DFT results

Compound & Symmetry & Functional & Calculated E$_{g}$ [eV] \\
\hline
Zr2Ti2GeSi & P4mm & r²SCAN & 0.00 \\
monoclinic C10H8AgN3O2 & P2/c, #13 & HSE & 2.17 \\
triclinic RbOsH$_{2}$Cl$_{8}$ & #2 & HSE & 2.32 \\
orthorhombic SnO(SeO$_{3}$) & #46 & HSE & 3.74 \\